According to HSE06 + SOC, p-type conduction in half-Heusler TiPtSn has a Seebeck coefficient (1e+18 cm⁻³ doping, 600 K) of 711 uV/K, a Seebeck coefficient (1e+19 cm⁻³ doping, 600 K) of 513 uV/K, a Seebeck coefficient (1e+20 cm⁻³ doping, 600 K) of 317 uV/K and a Seebeck coefficient (1e+21 cm⁻³ doping, 600 K) of 140 uV/K. According to r2SCAN + SOC, p-type conduction in Cs3PtH5 (cesium platinum hydride) (space group P4/mbm, #127) has a Seebeck coefficient (1e+21 cm⁻³ doping, 600 K) of 56 uV/K. According to r2SCAN + SOC, p-type conduction in La5Pb3P (lanthanum lead phosphide) (space group P6_3/mcm, #193) (remark: The undoped crystal's own electrons and holes change the coefficient by 10 μV/K or more up to 10²⁰ per cm³ at 300 K, up to 10²¹ at 600 K and up to 10²¹ at 900 K, and the second set's often at heavier doping and lower temperature too. Those values, of which some even have their sign reversed, hang on the gap, and on giving electrons and holes the same relaxation time. r2SCAN can close a real gap) has a Seebeck coefficient (1e+20 cm⁻³ doping, 600 K) of -10 uV/K. According to HSE06 + SOC, holes in Sr2SnO2Se2 (space group C2/m) has a Seebeck coefficient (1e+18 cm⁻³ doping, 600 K) of 708 uV/K, a Seebeck coefficient (1e+19 cm⁻³ doping, 600 K) of 509 uV/K, a Seebeck coefficient (1e+20 cm⁻³ doping, 600 K) of 312 uV/K and a Seebeck coefficient (1e+21 cm⁻³ doping, 600 K) of 127 uV/K. At the r2SCAN + SOC level, electrons in Ca2Bi2O5 (space group P-1) shows a Seebeck coefficient (1e+21 cm⁻³ doping, 600 K) of -64 uV/K. At the HSE06 + SOC level, p-type conduction in Pd2OF2 (space group I4_1/amd, #141) (remark: The holes are so heavy that they may hop rather than move in bands, which the calculation assumes) shows a Seebeck coefficient (1e+18 cm⁻³ doping, 600 K) of 859 uV/K, a Seebeck coefficient (1e+19 cm⁻³ doping, 600 K) of 661 uV/K, a Seebeck coefficient (1e+20 cm⁻³ doping, 600 K) of 463 uV/K and a Seebeck coefficient (1e+21 cm⁻³ doping, 600 K) of 266 uV/K. According to HSE06 + SOC, holes in PbBi4Te7 (space group P-3m1) has a Seebeck coefficient (1e+18 cm⁻³ doping, 600 K) of 24 uV/K. According to r2SCAN + SOC, conduction electrons in Bi4GeTe6S (space group P-3m1, #164) (remark: The undoped crystal's own electrons and holes change the coefficient by 10 μV/K or more up to 10¹⁹ per cm³ at 300 K, up to 10¹⁹ at 600 K and up to 10²⁰ at 900 K, and the second set's often at heavier doping and lower temperature too. Those values hang on the gap, and on giving electrons and holes the same relaxation time. r2SCAN can close a real gap. HSE06 gives these bands a gap of 0.06 eV) has a Seebeck coefficient (1e+18 cm⁻³ doping, 600 K) of -18 uV/K. At the r2SCAN + SOC level, holes in TlInS2-III (space group P63/mmc) (remark: The undoped crystal's own electrons and holes change the coefficient by 10 μV/K or more up to 10¹⁸ per cm³ at 600 K and up to 10¹⁹ at 900 K, and the second set's often at heavier doping and lower temperature too. Those values hang on the gap, and on giving electrons and holes the same relaxation time. r2SCAN usually makes a gap too narrow. HSE06 gives these bands a gap of 0.82 eV) shows a Seebeck coefficient (1e+21 cm⁻³ doping, 600 K) of 56 uV/K. At the r2SCAN + SOC level, p-type conduction in BiTeSe3 (space group P2_1/m, #11) (remark: The undoped crystal's own electrons and holes change the coefficient by 10 μV/K or more up to 10²¹ per cm³ at 300 K, up to 10²¹ at 600 K and up to 10²¹ at 900 K, and the second set's often at heavier doping and lower temperature too. Those values, of which some even have their sign reversed, hang on the overlap, and on giving electrons and holes the same relaxation time. r2SCAN can close a real gap. HSE06 gives these bands no gap) shows a Seebeck coefficient (1e+18 cm⁻³ doping, 600 K) of 0 uV/K, a Seebeck coefficient (1e+19 cm⁻³ doping, 600 K) of 0 uV/K and a Seebeck coefficient (1e+20 cm⁻³ doping, 600 K) of 0 uV/K. According to HSE06 + SOC, conduction electrons in LiSrBi intermetallic (space group Pnma, #62) has a Seebeck coefficient (1e+18 cm⁻³ doping, 600 K) of -507 uV/K, a Seebeck coefficient (1e+19 cm⁻³ doping, 600 K) of -388 uV/K, a Seebeck coefficient (1e+20 cm⁻³ doping, 600 K) of -208 uV/K and a Seebeck coefficient (1e+21 cm⁻³ doping, 600 K) of -75 uV/K. According to HSE06 + SOC, conduction electrons in La2SiO4(CO3) (space group P-1, #2) has a Seebeck coefficient (1e+18 cm⁻³ doping, 600 K) of -720 uV/K, a Seebeck coefficient (1e+19 cm⁻³ doping, 600 K) of -522 uV/K, a Seebeck coefficient (1e+20 cm⁻³ doping, 600 K) of -324 uV/K and a Seebeck coefficient (1e+21 cm⁻³ doping, 600 K) of -123 uV/K. At the HSE06 + SOC level, p-type conduction in NaCl-type LaN shows a Seebeck coefficient (1e+18 cm⁻³ doping, 600 K) of 605 uV/K, a Seebeck coefficient (1e+19 cm⁻³ doping, 600 K) of 483 uV/K, a Seebeck coefficient (1e+20 cm⁻³ doping, 600 K) of 293 uV/K and a Seebeck coefficient (1e+21 cm⁻³ doping, 600 K) of 134 uV/K. According to r2SCAN + SOC, conduction electrons in Sn5TeSe4 (space group C2/m, #12) (remark: The undoped crystal's own electrons and holes change the coefficient by 10 μV/K or more up to 10¹⁸ per cm³ at 300 K, up to 10¹⁹ at 600 K and up to 10²⁰ at 900 K, and the second set's often at heavier doping and lower temperature too. Those values hang on the gap, and on giving electrons and holes the same relaxation time. r2SCAN usually makes a gap too narrow. HSE06 gives these bands a gap of 0.14 eV) has a Seebeck coefficient (1e+21 cm⁻³ doping, 600 K) of -65 uV/K. According to HSE06 + SOC, p-type conduction in Cd2OS (space group I-42d, #122) has a Seebeck coefficient (1e+18 cm⁻³ doping, 600 K) of 674 uV/K, a Seebeck coefficient (1e+19 cm⁻³ doping, 600 K) of 477 uV/K, a Seebeck coefficient (1e+20 cm⁻³ doping, 600 K) of 289 uV/K and a Seebeck coefficient (1e+21 cm⁻³ doping, 600 K) of 147 uV/K. According to HSE06 + SOC, conduction electrons in cubic spinel Ge3N4 has a Seebeck coefficient (1e+18 cm⁻³ doping, 600 K) of -555 uV/K, a Seebeck coefficient (1e+19 cm⁻³ doping, 600 K) of -359 uV/K, a Seebeck coefficient (1e+20 cm⁻³ doping, 600 K) of -176 uV/K and a Seebeck coefficient (1e+21 cm⁻³ doping, 600 K) of -55 uV/K. According to r2SCAN + SOC, electrons in SnGeTe2 (space group Pnma) (remark: The undoped crystal's own electrons and holes change the coefficient by 10 μV/K or more up to 10¹⁸ per cm³ at 300 K, up to 10¹⁹ at 600 K and up to 10²⁰ at 900 K, and the second set's often at heavier doping and lower temperature too. Those values hang on the gap, and on giving electrons and holes the same relaxation time. r2SCAN usually makes a gap too narrow. HSE06 gives these bands a gap of 0.47 eV) has a Seebeck coefficient (1e+18 cm⁻³ doping, 600 K) of -123 uV/K, a Seebeck coefficient (1e+19 cm⁻³ doping, 600 K) of -239 uV/K, a Seebeck coefficient (1e+20 cm⁻³ doping, 600 K) of -166 uV/K and a Seebeck coefficient (1e+21 cm⁻³ doping, 600 K) of -65 uV/K. At the HSE06 + SOC level, p-type conduction in CuHg2BSe4 (space group I-4, #82) shows a Seebeck coefficient (1e+18 cm⁻³ doping, 600 K) of 604 uV/K, a Seebeck coefficient (1e+19 cm⁻³ doping, 600 K) of 414 uV/K, a Seebeck coefficient (1e+20 cm⁻³ doping, 600 K) of 234 uV/K and a Seebeck coefficient (1e+21 cm⁻³ doping, 600 K) of 113 uV/K. According to HSE06 + SOC, p-type conduction in trigonal GeSb4Te7 has a Seebeck coefficient (1e+21 cm⁻³ doping, 600 K) of 36 uV/K. At the HSE06 + SOC level, conduction electrons in HfSiTe (space group P4/nmm, #129) shows a Seebeck coefficient (1e+19 cm⁻³ doping, 600 K) of -3 uV/K and a Seebeck coefficient (1e+21 cm⁻³ doping, 600 K) of 0 uV/K. At the r2SCAN + SOC level, electrons in Ba3Ga2N4 (space group Pnna) shows a Seebeck coefficient (1e+21 cm⁻³ doping, 600 K) of -19 uV/K. According to r2SCAN + SOC, p-type conduction in SrSb2 (strontium antimonide) (space group P2_1/m, #11) (remark: The undoped crystal's own electrons and holes change the coefficient by 10 μV/K or more up to 10¹⁹ per cm³ at 300 K, up to 10²⁰ at 600 K and up to 10²⁰ at 900 K, and the second set's often at heavier doping and lower temperature too. Those values, of which some even have their sign reversed, hang on the gap, and on giving electrons and holes the same relaxation time. r2SCAN usually makes a gap too narrow) has a Seebeck coefficient (1e+19 cm⁻³ doping, 600 K) of -15 uV/K. According to HSE06 + SOC, p-type conduction in NaNiIO6 (space group P312, #149) (remark: The holes are so heavy that they may hop rather than move in bands, which the calculation assumes) has a Seebeck coefficient (1e+18 cm⁻³ doping, 600 K) of 868 uV/K, a Seebeck coefficient (1e+19 cm⁻³ doping, 600 K) of 670 uV/K, a Seebeck coefficient (1e+20 cm⁻³ doping, 600 K) of 472 uV/K and a Seebeck coefficient (1e+21 cm⁻³ doping, 600 K) of 274 uV/K. According to HSE06 + SOC, conduction electrons in Zn7P10 (zinc phosphide) (space group Fdd2, #43) has a Seebeck coefficient (1e+21 cm⁻³ doping, 600 K) of -73 uV/K. According to HSE06 + SOC, electrons in CaAlH5 (space group P21/c) has a Seebeck coefficient (1e+21 cm⁻³ doping, 600 K) of -36 uV/K. According to r2SCAN + SOC, conduction electrons in WNiP2 (tungsten nickel phosphide) (space group P6_3/mmc, #194) (remark: The undoped crystal's own electrons and holes change the coefficient by 10 μV/K or more up to 10²¹ per cm³ at 300 K, up to 10²¹ at 600 K and up to 10²¹ at 900 K, and the second set's often at heavier doping and lower temperature too. Those values hang on the overlap, and on giving electrons and holes the same relaxation time. r2SCAN can close a real gap. HSE06 gives these bands no gap) has a Seebeck coefficient (1e+21 cm⁻³ doping, 600 K) of -6 uV/K. At the HSE06 + SOC level, p-type conduction in AgCu2PS4 (space group I-42m, #121) shows a Seebeck coefficient (1e+18 cm⁻³ doping, 600 K) of 781 uV/K, a Seebeck coefficient (1e+19 cm⁻³ doping, 600 K) of 582 uV/K, a Seebeck coefficient (1e+20 cm⁻³ doping, 600 K) of 385 uV/K and a Seebeck coefficient (1e+21 cm⁻³ doping, 600 K) of 193 uV/K. According to r2SCAN + SOC, conduction electrons in SiC (space group P3m1, #156) has a Seebeck coefficient (1e+18 cm⁻³ doping, 600 K) of -569 uV/K, a Seebeck coefficient (1e+19 cm⁻³ doping, 600 K) of -372 uV/K and a Seebeck coefficient (1e+20 cm⁻³ doping, 600 K) of -186 uV/K. According to HSE06 hybrid DFT, p-type conduction in Nd4Cu2O7 (neodymium copper oxide) (space group C2/m, #12) has a Seebeck coefficient (1e+18 cm⁻³ doping, 600 K) of 768 uV/K, a Seebeck coefficient (1e+19 cm⁻³ doping, 600 K) of 570 uV/K, a Seebeck coefficient (1e+20 cm⁻³ doping, 600 K) of 371 uV/K and a Seebeck coefficient (1e+21 cm⁻³ doping, 600 K) of 166 uV/K. At the HSE06 + SOC level, conduction electrons in LaMgB3O7 (space group Cmme, #67) shows a Seebeck coefficient (1e+18 cm⁻³ doping, 600 K) of -743 uV/K, a Seebeck coefficient (1e+19 cm⁻³ doping, 600 K) of -544 uV/K, a Seebeck coefficient (1e+20 cm⁻³ doping, 600 K) of -347 uV/K and a Seebeck coefficient (1e+21 cm⁻³ doping, 600 K) of -156 uV/K. At the r2SCAN + SOC level, conduction electrons in YTe2 (yttrium telluride) (space group P4/nmm, #129) (remark: The undoped crystal's own electrons and holes change the coefficient by 10 μV/K or more up to 10²¹ per cm³ at 300 K, up to 10²¹ at 600 K and up to 10²¹ at 900 K, and the second set's often at heavier doping and lower temperature too. Those values, of which some even have their sign reversed, hang on the overlap, and on giving electrons and holes the same relaxation time. r2SCAN can close a real gap) shows a Seebeck coefficient (1e+18 cm⁻³ doping, 600 K) of 2 uV/K, a Seebeck coefficient (1e+19 cm⁻³ doping, 600 K) of 2 uV/K and a Seebeck coefficient (1e+20 cm⁻³ doping, 600 K) of 2 uV/K. At the HSE06 + SOC level, p-type conduction in fluoborite (Mg3(BO3)F3) (remark: The holes are so heavy that they may hop rather than move in bands, which the calculation assumes) shows a Seebeck coefficient (1e+18 cm⁻³ doping, 600 K) of 944 uV/K, a Seebeck coefficient (1e+19 cm⁻³ doping, 600 K) of 746 uV/K, a Seebeck coefficient (1e+20 cm⁻³ doping, 600 K) of 547 uV/K and a Seebeck coefficient (1e+21 cm⁻³ doping, 600 K) of 347 uV/K.